ZrSiGe2 (space group R3m)
functional: PBEsol
crystal density: 4.507 g cm⁻³
nearest-neighbor distance averaged over all atoms: 2.463 Å
length of lattice vector a: 3.952 Å
c lattice constant: 21.63 Å
average Zr-site bond length (4 nearest neighbors): 2.639 Å

Pb2SnZrO6 (space group Fm-3m)
functional: r2SCAN
crystal density: 8.578 g cm⁻³
nearest-neighbor distance averaged over all atoms: 2.218 Å
length of lattice vector a: 8.232 Å
average Sn-site bond length (6 nearest neighbors): 2.041 Å

LuAP (space group R-3)
functional: LDA
crystal density: 7.824 g cm⁻³
nearest-neighbor distance averaged over all atoms: 1.938 Å
length of lattice vector a: 5.120 Å
c lattice constant: 14.02 Å
average Lu-site bond length (6 nearest neighbors): 2.210 Å
measured: LuAlO3 (perovskite, Pnma): density = 8.34 g/cm³ (single crystal)

KBaF3 (space group Pm-3m)
functional: PBEsol
crystal density: 3.914 g cm⁻³
nearest-neighbor distance averaged over all atoms: 2.505 Å
length of lattice vector a: 4.626 Å
average K-site bond length (6 nearest neighbors): 2.313 Å

Ta4O5S5 (space group P-1)
functional: PBEsol
crystal density: 4.915 g cm⁻³
nearest-neighbor distance averaged over all atoms: 2.058 Å
length of lattice vector a: 5.617 Å
b-axis lattice constant: 6.077 Å
c lattice constant: 10.01 Å
average distance from the Ta site to the atoms in its nearest-neighbour shell: 1.943 Å

KTO (space group Cmcm)
functional: PBEsol
crystal density: 4.511 g cm⁻³
nearest-neighbor distance averaged over all atoms: 2.022 Å
length of lattice vector a: 7.690 Å
b-axis lattice constant: 8.930 Å
c lattice constant: 5.748 Å
average K-site bond length (4 nearest neighbors): 2.575 Å
measured: KTaO3 (cubic perovskite, Pm-3m): density = 7.012 g/cm³

NbRu2Al (space group P4/mmm)
functional: PBE
crystal density: 9.022 g cm⁻³
nearest-neighbor distance averaged over all atoms: 2.670 Å
length of lattice vector a: 3.116 Å
c lattice constant: 6.103 Å
average Nb-site bond length (8 nearest neighbors): 2.700 Å

SbNbSe2Te2 (space group P-6m2)
functional: PBE+D3(BJ)
crystal density: 7.177 g cm⁻³
nearest-neighbor distance averaged over all atoms: 2.836 Å
length of lattice vector a: 3.486 Å
c lattice constant: 13.80 Å
average Sb-site bond length (6 nearest neighbors): 3.068 Å

lead(II) bromide (space group R-3m)
functional: rVV10
crystal density: 5.691 g cm⁻³
nearest-neighbor distance averaged over all atoms: 3.083 Å
length of lattice vector a: 4.472 Å
c lattice constant: 18.55 Å
average Br-site bond length (3 nearest neighbors): 3.083 Å
measured: PbBr2 (Pnma): density = 6.66 g/cm³ (given as specific gravity)

CaMnSe3 (space group I4/m)
functional: PBE
remark: not the ground state
crystal density: 4.914 g cm⁻³
nearest-neighbor distance averaged over all atoms: 2.630 Å
length of lattice vector a: 6.307 Å
c lattice constant: 11.28 Å
average Se-site bond length (2 nearest neighbors): 2.543 Å

MnCo2 (space group Fd-3m)
functional: PBEsol
crystal density: 8.226 g cm⁻³
nearest-neighbor distance averaged over all atoms: 2.443 Å
length of lattice vector a: 6.535 Å
average Mn-site bond length (16 nearest neighbors): 2.739 Å

Fe3Co2Mn (space group Cmmm)
functional: PBE
crystal density: 8.208 g cm⁻³
nearest-neighbor distance averaged over all atoms: 2.458 Å
length of lattice vector a: 4.036 Å
b-axis lattice constant: 12.10 Å
c lattice constant: 2.819 Å
average Mn-site bond length (14 nearest neighbors): 2.626 Å

yttrium tantalate (space group Cmmm)
functional: PBEsol
crystal density: 7.033 g cm⁻³
nearest-neighbor distance averaged over all atoms: 2.022 Å
length of lattice vector a: 6.906 Å
b-axis lattice constant: 7.109 Å
c lattice constant: 3.211 Å
average Y-site bond length (6 nearest neighbors): 2.230 Å
measured: YTaO4 (phase not stated): density = 7.5 g/cm³ (Nb-activated phosphor)

ZnAl (space group Pm-3m)
functional: PBE
crystal density: 4.693 g cm⁻³
nearest-neighbor distance averaged over all atoms: 2.769 Å
length of lattice vector a: 3.197 Å
minimum Zn–neighbor distance d_min: 2.769 Å

ScLa2InO6 (space group R3)
functional: PBE
crystal density: 6.202 g cm⁻³
nearest-neighbor distance averaged over all atoms: 2.178 Å
length of lattice vector a: 5.847 Å
c lattice constant: 14.47 Å
average La-site bond length (6 nearest neighbors): 2.494 Å

FeZnTe2 (space group P-4m2)
functional: PBEsol
crystal density: 5.882 g cm⁻³
nearest-neighbor distance averaged over all atoms: 2.564 Å
length of lattice vector a: 4.224 Å
c lattice constant: 5.956 Å
average Fe-site bond length (4 nearest neighbors): 2.543 Å